First-principles data

crystal & space group & system & functional & remark & result \\
\hline
ditantalum silicide & I4/mcm & freestanding 1.16 nm (110) film, slab of 11 atomic planes cleaved to leave Ta 0.75 Å above the underlying Si plane on each face, conduction along [1-1-1] at 300 K & PBEsol + non-self-consistent spin-orbit coupling on rescaled r2SCAN geometries & not checked against measurements & conductance per unit width in the ballistic limit (Fermi energy shifted by -0.2 eV) 6.76 G₀/nm; conductance per unit width in the ballistic limit (Fermi energy shifted by -0.1 eV) 8.51 G₀/nm; conductance per unit width in the ballistic limit (Fermi energy shifted by +0.1 eV) 6.76 G₀/nm; conductance per unit width in the ballistic limit (Fermi energy shifted by +0.2 eV) 5.84 G₀/nm \\
the reaction HCl* → Cl* + H* on Si-terminated IrSi(011) (axes b < a < c) precovered with 5.1 OH per nm² & - & 1.57 nm² cell & harmonic transition-state theory on RPBE//rev-vdW-DF2 & any barrier to entering the layer is left out & log10 of the reactive sticking coefficient at 300 °C, neglecting site blocking by the layer -5.0 \\
(0001) surface of β-Si$_3$N$_4$ with NH$_2$ and NH coverages of 6.0 and 6.0 nm⁻² & - & C atom (in a molecule with no bond to the surface; bonded to 3 H and N; one of 6 alike) of intact adsorbed HfCp(NMe2)3, surface concentration Γ = 0.67 nm⁻² & HSE06 ΔSCF on r2SCAN+rVV10 geometries & its lab check passed, but had no case like this & BE(C 1s) relative to E$_{vac}$ of the surface prior to adsorption (single-line experimental calibration) 290.17 eV \\
the gas-phase dissociative electron attachment e⁻ + Rh(CO)(NH3) → Rh(NH3)⁻ (as loosely held pieces) + CO & - & - & r2SCAN-D4//ωB97X-D3(BJ) & not checked against measurements & thermodynamic energy threshold E$_{thr}$ at 0 K 2.57 eV \\